Calculated properties

When TaScGe in I4/mmm is calculated with r²SCAN, the cell volume per atom is 18.9 Å3/atom.
When Hf4MgB6 in P-6m2 is calculated with r²SCAN, the cell volume per atom is 12.2 Å3/atom.
We ran r²SCAN on In2AuZr2 in P4_2/mmc and found that its cell volume per atom is 22.6 Å3/atom.
We ran r²SCAN on Nd6TcO12 in R-3 and found that its cell volume per atom is 15.1 Å3/atom.